Q: What does PET-OMAD-S (machine-learned potential) give for Pb2S3Sn (space group I4/mmm) (-1.5% uniaxial strain along [001])?
A: The strain-induced change in total energy is 2.589 meV/atom and the stress along the uniaxial loading direction (positive for tension) is -2.272 GPa.

Task: estimate the WC result for CTa (space group Fm-3m) (on the lattice of PaC).
Answer: computed energy band gap 0.00 eV

Q: What does RPBE give for BGa2P2Sb (space group P3m1)?
A: The electronic density of states near the Fermi level (within about 0.2 eV) is 0.109 states/eV per atom.

Task: estimate the PET-OMat-S (machine-learned potential) result for HgSnBi2 (space group R3m) (remark: without LO-TO splitting).
Answer: highest optical phonon frequency at Γ 144 cm-1

Task: estimate the HSE03 result for RuPBr (space group P-6m2) (at 1.5 GPa).
Answer: net magnetization 0.57 Bohr magnetons per atom

Task: estimate the PBEsol result for MgCdGe2P4 (space group I-4) (remark: doubtful).
Answer: electron effective mass m* 0.18 m_0

Q: What does PBEsol give for rutile-type O2Zr (space group P42/mnm) (-2.25% biaxial strain in the (001) plane, other dimensions held)?
A: The computed energy band gap is 3.70 eV.
In the lab, unstrained O2Zr (phase not stated) shows a band gap of 5.6 eV.

Task: estimate the PBE result for Cr3MoO12 (space group R-3).
Answer: V/N 12.5 Å^3/atom